First-principles data

formula, space group, case, functional, remark, VBM depth below vacuum [eV]
BeSiSb2, I-42d, "(110) surface, ending in Sb over BeSi, from the bulk band edges", r²SCAN+rVV10, -, 4.82
Cs4B9S9, P-1, "(100) surface, ending in Cs3S over S, from the bulk band edges", r²SCAN, -, 4.61
orthorhombic Mg₂BaSe₃ (011) surface, Immm, "outermost layer a half layer of Ba, subsurface Se, from the bulk band edges", r²SCAN+rVV10, -, 4.10
tetragonal VNbO₅ (101) surface, P4/nmm, "outermost layer O, subsurface O and O, from the bulk band edges", r²SCAN, -, 8.78
tetragonal Sn₂CdBeP₄ (001) surface, I4̄, "outermost layer a half layer of P, subsurface BeSn, from the bulk band edges", HSE06, -, 5.68
rhombohedral MnCoO₃ (0001) surface, R3̄, "outermost layer Co, subsurface 3 O, from the bulk band edges", r²SCAN+U, -, 5.28
wolframite-type MoMgO₄ (001) surface, -, "outermost layer O, subsurface O and MgMo, from the bulk band edges", r²SCAN, -, 8.16
orthorhombic K₂Nd(NO₃)₅·2H₂O (110) surface, Fdd2, "outermost layer O (out of O₃H), subsurface O, NO (out of NO₂), a half layer of N, O (out of NO₂), OH, O₂H, K, NO₂, O₂H (out of O₃H) and O₂H, from the bulk band edges", r²SCAN, 4f levels left out, 7.67